Calculated properties

Calculations on the (100) surface of In2AlN3 (I-4m2) (8.4 Å film) with LDA (remark: doubtful: it includes the strain energy of another functional's geometry) yield a surface energy per unit area of 1.92 J/m^2.
Calculations on tetragonal V₅MnRu₄(101) (P4/mmm) (11.5 Å slab) with r²SCAN+rVV10 (remark: doubtful: it includes the strain energy of another functional's geometry) yield a surface energy per unit area of 3.34 J/m^2.
With LDA, we obtain for monoclinic Ga₂Al₃O₈(100) (C2/m) (4.5 Å slab) (remark: doubtful: it includes the strain energy of another functional's geometry) a surface energy per unit area of 1.30 J/m^2.
Calculations on the (010) surface of Pt4NiGa (Cmmm) (11.1 Å film) with LDA (VWN) (remark: doubtful: it includes the strain energy of another functional's geometry) yield a surface energy per unit area of 2.14 J/m^2.
Calculations on tetragonal Co₂AgAl₃(110) (P4/mmm) (8.0 Å slab) with HSE06 (remark: doubtful: it includes the strain energy of another functional's geometry) yield a surface energy per unit area of 1.89 J/m^2.
With rev-vdW-DF2, we obtain for trigonal NbW₂(101̄0) (P3̄m1) (15.6 Å slab) a surface energy per unit area of 3.65 J/m^2.
With HSE06, we obtain for the (001) surface of Pt2Cu (Cmcm) (5.8 Å film) (remark: doubtful: it includes the strain energy of another functional's geometry) a surface energy per unit area of 2.04 J/m^2.
With SevenNet-0 (machine-learned potential), we obtain for hexagonal Y₃NiZn₂Al₃(101̄0) (P6̄2m) (18.0 Å slab) a surface energy per unit area of 1.02 J/m^2.
With r2SCAN, we obtain for tetragonal Ti₆MoCu(100) (I4/mmm) (6.4 Å slab) a surface energy per unit area of 1.97 J/m^2.
With HSE12, we obtain for rhombohedral AgCl(112̄0) (R3m) (4.2 Å slab) (remark: doubtful: it includes the strain energy of another functional's geometry) a surface energy per unit area of 0.11 J/m^2.
With PBEsol, we obtain for tetragonal Ti₃FeIr₂(110) (P4/mmm) (6.2 Å slab) a surface energy per unit area of 2.54 J/m^2.
Calculations on tetragonal NbAlC(110) (P4/nmm) (4.4 Å slab) with r²SCAN+rVV10 yield a surface energy per unit area of 1.55 J/m^2.
Calculations on tetragonal YCuAs₂(100) (I4/mmm) (9.6 Å slab) with r2SCAN yield a surface energy per unit area of 1.24 J/m^2.
With PBEsol, we obtain for tetragonal Ta₅Mo₄Pt(110) (P4/mmm) (4.6 Å slab) a surface energy per unit area of 2.76 J/m^2.
Calculations on tetragonal Ru₂Al₃(110) (I4/mmm) (6.5 Å slab) with optB88-vdW (remark: doubtful: it includes the strain energy of another functional's geometry) yield a surface energy per unit area of 2.08 J/m^2.
With WC, we obtain for the (100) surface of La2Mn2O3Se2 (I4/mmm) (4.0 Å film) (remark: not the ground state; doubtful: it includes the strain energy of another functional's geometry) a surface energy per unit area of 0.79 J/m^2.